1. barite-type BaSeO4: r²SCAN with independent particles and HSE06's gap, where absorption reaches 1 per μm (remark: 0.58 eV above the gap) threshold energy hν for an absorption coefficient of 1 per micron 6.97 eV
2. ordered Sc0.25Al0.75N (Pmn2_1): r²SCAN with independent particles and HSE06's gap, where absorption reaches 1 per μm threshold energy hν for an absorption coefficient of 1 per micron 5.33 eV
3. BaAl(BO3)F2 (P-62c): r²SCAN with independent particles and HSE06's gap, where absorption reaches 1 per μm (remark: by direct transitions alone, 0.66 eV above the indirect gap) threshold energy hν for an absorption coefficient of 1 per micron 8.96 eV
4. Sc2MoO6 (P321), gap: own, wavelength: 589, thickness: 500: r²SCAN with independent particles and r²SCANh's gap, where absorption reaches 1 per μm (remark: by direct transitions alone, 0.13 eV above the indirect gap) threshold energy hν for an absorption coefficient of 1 per micron 3.65 eV